Simulation summary

La2Pt3NiGa4 (space group P-4m2), neutral Ga interstitial, 30-atom cell, from the pure elements; hybrid DFT (HSE06) (remark: doubtful: it includes the strain energy of another functional's geometry); defect formation enthalpy ΔH<sub>f</sub> 0.6 eV